DFT results

Formula, Space group, Case, Method, E_vac − E_F [eV]
Ca6ZnAl (100), "I4/mmm, No. 139", 7.9 Å film, r2SCAN+rVV10, 3.04
BaIrNiCu (11-20), "R3m, No. 160", 4.2 Å film, PBEsol+SOC, 3.94